Computed values

crystal & symmetry & functional & remark & mean Fermi velocity ⟨v$_F$⟩ [10⁵ m/s] \\
\hline
SrPb & Cmcm & optB88-vdW & doubtful & 4.932 \\
ZnSiAs2 & P4/mmm & DFT-PBEsol & doubtful & 9.758 \\